DFT results

Compound	Space group	Functional	Remark	Mixing enthalpy with respect to I4/mmm Ta3Se2 and I4/mmm V3Se2 [meV atom⁻¹]
TaV5Se4	Cmmm	vdW-DF-C09	doubtful: it includes the strain energy of another functional's geometry	14.12